Simulation summary

According to r2SCAN+rVV10, PrIr₃B₂ (No. 191) has a ΔHf of -0.68 eV per atom.
According to r²SCAN, CaTb₃Mn₄O₁₂ (No. 6) (remark: 4f moments left out) has a net spin moment of 0.75 Bohr magnetons per atom.
At the r2SCAN+rVV10 level, the (101̄1) facet of YGa₃ (No. 194) (remark: perhaps lowered by a distortion) shows a surface energy γ of 1.28 J m⁻².
At the r2SCAN+rVV10 level, LaMnC (No. 129) (remark: the magnetic order is undecided) shows a net spin moment of 0.58 Bohr magnetons per atom.
At the r²SCAN level, the (001) facet of AgRu(SO₄)₂ (No. 12) (remark: may be polar) shows a surface energy γ of 0.70 J m⁻².
At the r²SCAN level, Y4Al2O9 (P21/c) shows a calculated Eg^dir of 5.09 eV and a calculated Eg (with SOC) of 5.04 eV.
At the r²SCAN level, Pu₂Cu₇ (No. 63) shows a ΔHf of -0.07 eV per atom.
At the r²SCAN level, La₅Ga₂Sb₂ (No. 64) shows a ΔHf of -1.00 eV per atom.